KMgBi (P4/nmm), (100) surface, 4.9 Å film by PET-OMat-S (machine-learned potential) → γ$_{surf}$ 0.31 J/m^2
θ-Al2Cu (I4/mcm), (101) surface, 3.8 Å film by PBE+D4 (remark: doubtful: it includes the strain energy of another functional's geometry) → γ$_{surf}$ 1.58 J/m^2